First-principles data

formula  symmetry  method  remark  result
SrBiCuOSe2  P21/m  r²SCAN+SOC  The undoped crystal's own electrons and holes change the coefficient by 10 μV/K or more up to 10¹⁸ per cm³ at 600 K and up to 10¹⁹ at 900 K, and the second set's often at heavier doping and lower temperature too. Those values, of which some even have their sign reversed, hang on the gap, and on giving electrons and holes the same relaxation time. r2SCAN usually makes a gap too narrow. HSE06 gives these bands a gap of 1.40 eV  Seebeck coefficient S (undoped, DOS scattering, 600 K) -686 μV K⁻¹; Seebeck coefficient S (undoped, DOS scattering, 900 K) -470 μV K⁻¹
orthorhombic In4SeS3  Pmn21  HSE06+SOC  -  Seebeck coefficient S (undoped, DOS scattering, 900 K) -830 μV K⁻¹
rhombohedral Cd2TeS  R3m  r²SCAN+SOC  The undoped crystal's own electrons and holes change the coefficient by 10 μV/K or more up to 10¹⁹ per cm³ at 600 K and up to 10¹⁹ at 900 K, and the second set's often at heavier doping and lower temperature too. Those values, of which some even have their sign reversed, hang on the gap, and on giving electrons and holes the same relaxation time. r2SCAN usually makes a gap too narrow. HSE06 gives these bands a gap of 0.59 eV  Seebeck coefficient S (undoped, DOS scattering, 300 K) -368 μV K⁻¹; Seebeck coefficient S (undoped, DOS scattering, 600 K) -208 μV K⁻¹; Seebeck coefficient S (undoped, DOS scattering, 900 K) -156 μV K⁻¹
orthorhombic Zn4CdTe4S  Imm2  HSE06+SOC  -  Seebeck coefficient S (undoped, DOS scattering, 900 K) -990 μV K⁻¹
cubic BAs  F-43m  r²SCAN+SOC  -  Seebeck coefficient S (undoped, DOS scattering, 900 K) 272 μV K⁻¹
orthorhombic BaP10  Cmc21  r²SCAN+SOC  -  Seebeck coefficient S (undoped, DOS scattering, 900 K) 218 μV K⁻¹
stannite-type InZn2CuS4  -  r²SCAN+SOC  The undoped crystal's own electrons and holes change the coefficient by 10 μV/K or more up to 10¹⁸ per cm³ at 900 K, and the second set's often at heavier doping and lower temperature too. Those values hang on the gap, and on giving electrons and holes the same relaxation time. r2SCAN usually makes a gap too narrow. HSE06 gives these bands a gap of 2.04 eV  Seebeck coefficient S (undoped, DOS scattering, 900 K) -618 μV K⁻¹
cubic SnPb7Te8  Fm-3m  HSE06+SOC  -  Seebeck coefficient S (undoped, DOS scattering, 300 K) 2 μV K⁻¹; Seebeck coefficient S (undoped, DOS scattering, 600 K) -16 μV K⁻¹; Seebeck coefficient S (undoped, DOS scattering, 900 K) -35 μV K⁻¹
cubic Sn2Ag3Si3P6  I-43m  HSE06+SOC  -  Seebeck coefficient S (undoped, DOS scattering, 300 K) -716 μV K⁻¹; Seebeck coefficient S (undoped, DOS scattering, 600 K) -262 μV K⁻¹; Seebeck coefficient S (undoped, DOS scattering, 900 K) -76 μV K⁻¹
hexagonal GaMgLa  P-62m  r²SCAN+SOC  The undoped crystal's own electrons and holes change the coefficient by 10 μV/K or more up to 10²⁰ per cm³ at 300 K, up to 10²¹ at 600 K and up to 10²¹ at 900 K, and the second set's often at heavier doping and lower temperature too. Those values, of which some even have their sign reversed, hang on the overlap, and on giving electrons and holes the same relaxation time. r2SCAN can close a real gap. HSE06 gives these bands no gap  Seebeck coefficient S (undoped, DOS scattering, 300 K) 18 μV K⁻¹; Seebeck coefficient S (undoped, DOS scattering, 600 K) 16 μV K⁻¹; Seebeck coefficient S (undoped, DOS scattering, 900 K) 12 μV K⁻¹
trigonal NdLi3Sb2  P-3m1  r²SCAN+SOC  The undoped crystal's own electrons and holes change the coefficient by 10 μV/K or more up to 10¹⁹ per cm³ at 300 K, up to 10²⁰ at 600 K and up to 10²⁰ at 900 K, and the second set's often at heavier doping and lower temperature too. Those values, of which some even have their sign reversed, hang on the overlap, and on giving electrons and holes the same relaxation time. r2SCAN can close a real gap. In the DFT code and without spin-orbit coupling, HSE06 gives these bands a gap of 0.07 eV  Seebeck coefficient S (undoped, DOS scattering, 300 K) 35 μV K⁻¹; Seebeck coefficient S (undoped, DOS scattering, 600 K) 36 μV K⁻¹; Seebeck coefficient S (undoped, DOS scattering, 900 K) 37 μV K⁻¹
4H-Ge  -  r²SCAN+SOC  The undoped crystal's own electrons and holes change the coefficient by 10 μV/K or more up to 10¹⁸ per cm³ at 300 K, up to 10¹⁹ at 600 K and up to 10²⁰ at 900 K, and the second set's often at heavier doping and lower temperature too. Those values, of which some even have their sign reversed, hang on the gap, and on giving electrons and holes the same relaxation time. r2SCAN usually makes a gap too narrow. HSE06 gives these bands a gap of 0.53 eV  Seebeck coefficient S (undoped, DOS scattering, 300 K) -163 μV K⁻¹; Seebeck coefficient S (undoped, DOS scattering, 600 K) -169 μV K⁻¹; Seebeck coefficient S (undoped, DOS scattering, 900 K) -122 μV K⁻¹
Hg2SeS  I-42d  r²SCAN+SOC  The undoped crystal's own electrons and holes change the coefficient by 10 μV/K or more up to 10¹⁹ per cm³ at 300 K, up to 10²⁰ at 600 K and up to 10²⁰ at 900 K, and the second set's often at heavier doping and lower temperature too. Those values, of which some even have their sign reversed, hang on the gap, and on giving electrons and holes the same relaxation time. r2SCAN can close a real gap. HSE06 gives these bands a gap of 0.01 eV  Seebeck coefficient S (undoped, DOS scattering, 300 K) -70 μV K⁻¹; Seebeck coefficient S (undoped, DOS scattering, 600 K) -56 μV K⁻¹; Seebeck coefficient S (undoped, DOS scattering, 900 K) -49 μV K⁻¹
monoclinic Pt2AgS4  P2/m  HSE06+SOC  -  Seebeck coefficient S (undoped, DOS scattering, 600 K) -524 μV K⁻¹; Seebeck coefficient S (undoped, DOS scattering, 900 K) -378 μV K⁻¹
BaLaAgTeS2  Cmcm  HSE06+SOC  -  Seebeck coefficient S (undoped, DOS scattering, 900 K) -168 μV K⁻¹
DyP  Fm-3m  r²SCAN+SOC  The undoped crystal's own electrons and holes change the coefficient by 10 μV/K or more up to 10²⁰ per cm³ at 300 K, up to 10²¹ at 600 K and up to 10²¹ at 900 K, and the second set's often at heavier doping and lower temperature too. Those values, of which some even have their sign reversed, hang on the overlap, and on giving electrons and holes the same relaxation time. r2SCAN can close a real gap. In the DFT code and without spin-orbit coupling, HSE06 gives these bands no gap  Seebeck coefficient S (undoped, DOS scattering, 300 K) -5 μV K⁻¹; Seebeck coefficient S (undoped, DOS scattering, 600 K) -10 μV K⁻¹; Seebeck coefficient S (undoped, DOS scattering, 900 K) -15 μV K⁻¹